First-principles data

RuBe5 (space group F-43m) / DFT-r2SCAN / cell volume per atom 8.7 Å^3/atom
Li2Mo3S4 (space group P-1) / DFT-r2SCAN / cell volume per atom 16.5 Å^3/atom
Bi23MoSbAs7Se24 (space group Cm) / r²SCAN+rVV10 / cell volume per atom 29.7 Å^3/atom
Co5Ir2Pd8 (space group I4/m) / DFT-r2SCAN / cell volume per atom 13.7 Å^3/atom
BaAu2SnSe4 (space group C2221) / DFT-r2SCAN / cell volume per atom 29.2 Å^3/atom
CoNi2Ga3 (space group P-3m1) / DFT-r2SCAN / cell volume per atom 12.0 Å^3/atom
ZrCu4Si2 (space group P42/mnm) / DFT-r2SCAN / cell volume per atom 13.4 Å^3/atom
OsC3O3Cl2 (space group P31) / DFT-r2SCAN / cell volume per atom 23.7 Å^3/atom
La3Y2Al3O12 (space group Ia-3d) / DFT-r2SCAN / cell volume per atom 13.7 Å^3/atom
HfNb3In10 (space group Amm2) / DFT-r2SCAN / cell volume per atom 22.0 Å^3/atom
CaYNi4 (space group R-3m) / DFT-r2SCAN / cell volume per atom 15.1 Å^3/atom
Al2SbO5F (space group Pnma) / DFT-r2SCAN / cell volume per atom 9.9 Å^3/atom